r2SCAN+rVV10 predicts that orthorhombic CdSiAsP (I2₁2₁2₁) has a net magnetic moment of 0.00 μB/atom.

DFT-r2SCAN predicts that tetragonal YTaPt₆ (P4/mmm) has a net magnetic moment of 0.00 μB/atom.

DFT-r2SCAN gives Rb24Pb7BiF48 (P1) (remark: the magnetic order is undecided) a net magnetic moment of 0.01 μB/atom.

DFT-r2SCAN gives Li2ZnF4 (P4122) a net magnetic moment of 0.00 μB/atom.

DFT-r2SCAN predicts that double perovskite Ba₂CaTeO₆ has a net magnetic moment of 0.00 μB/atom.

HSE06+D3 predicts that tetragonal Li₂SrSiTe₄ (I4̄2m) has a net magnetic moment of 0.00 μB/atom.

r2SCAN+rVV10 gives monoclinic K₂ZrTe₃ (P2₁/c) a net magnetic moment of 0.00 μB/atom.

DFT-r2SCAN predicts that cubic YB₆ (Pm3̄m) has a net magnetic moment of 0.00 μB/atom.

DFT-r2SCAN gives monoclinic Nd₂Sn₂O₇ (P2₁/c) (remark: 4f moments left out) a net magnetic moment of 0.00 μB/atom.

DFT-r2SCAN predicts that orthorhombic Cu₂HgSiSe₃S (Pmn2₁) has a net magnetic moment of 0.00 μB/atom.

HSEsol predicts that triclinic Ag₁₆Ga₈Al₈OSe₃₁ (P1) has a net magnetic moment of 0.00 μB/atom.

DFT-r2SCAN gives orthorhombic LiMoSbO₆ (Pna2₁) a net magnetic moment of 0.00 μB/atom.

DFT-r2SCAN predicts that monoclinic CuPdF₄ (P2₁/c) (remark: the magnetic order is undecided) has a net magnetic moment of 0.17 μB/atom.

r2SCANh predicts that monoclinic Ga₃Nb₁₂BO₃₆ (Cm) has a net magnetic moment of 0.00 μB/atom.

r2SCAN+rVV10 predicts that Ba2In2O5 (Ima2) has a net magnetic moment of 0.00 μB/atom.

r2SCAN+U predicts that triclinic Li₁₆Fe₈CrB₇O₃₂ (P1) has a net magnetic moment of 0.00 μB/atom.

DFT (LDA) gives HoHfGe (P4/nmm) (remark: 4f moments left out) a net magnetic moment of 0.00 μB/atom.

r2SCANh predicts that Cu18MgSc17O36 (P-3m1) has a net magnetic moment of 0.01 μB/atom.

r2SCAN+U predicts that orthorhombic BaMnF₄ (Cmc2₁) has a net magnetic moment of 0.00 μB/atom.

r2SCANh predicts that BaGaN (C2/m) has a net magnetic moment of 0.00 μB/atom.

r2SCAN+rVV10 predicts that monoclinic BaBi₂ (P2₁/m) has a net magnetic moment of 0.00 μB/atom.

DFT-r2SCAN predicts that CaLa2Cu2Pb2As4 (P-3m1) has a net magnetic moment of 0.00 μB/atom.

DFT-r2SCAN predicts that monoclinic Ti₅In₂ (C2/m) has a net magnetic moment of 0.00 μB/atom.

r2SCAN+rVV10 gives rhombohedral Cs₃Ag₃Bi₂ (R3̄m) a net magnetic moment of 0.00 μB/atom.

DFT-r2SCAN predicts that rhombohedral BaSrCuSi (R3m) has a net magnetic moment of 0.00 μB/atom.

DFT-r2SCAN gives tetragonal Sc₂Rh (I4/mmm) a net magnetic moment of 0.37 μB/atom.

r2SCANh predicts that Hg7CdZn24S32 (Cm) has a net magnetic moment of 0.00 μB/atom.

DFT (LDA) gives hexagonal Ni₂SbTe (P6̄m2) a net magnetic moment of 0.00 μB/atom.

DFT-r2SCAN gives TiTa44B90 (C2/m) a net magnetic moment of 0.00 μB/atom.

DFT-r2SCAN predicts that tetragonal TaRh₂Pd (I4/mmm) has a net magnetic moment of 0.00 μB/atom.

DFT-r2SCAN predicts that cubic MgPd₂Au (Fm3̄m) has a net magnetic moment of 0.00 μB/atom.

DFT-HSE06 gives monoclinic ZnInGaO₄ (P2/m) a net magnetic moment of 0.00 μB/atom.